Ni (nickel) (space group Fm-3m), (111) face, reconstruction not included | DFT (PBEsol) (remark: not checked against measurements) | electron work function: 5.21 eV [measured: work function = 5.4 eV (single crystal, (111) face, photoemission)]
Hf (hafnium) (space group P6_3/mmc), (10-11) face, 17.0 Å thick slab, relaxed (1×1) surface, cleaved between atomic layers 2.02 Å apart | DFT (r2SCAN) (remark: r2SCAN probably overstates the clean faces' magnetism) | electron work function: 4.13 eV [measured: Hf (β, Im-3m): work function = 3.53 eV]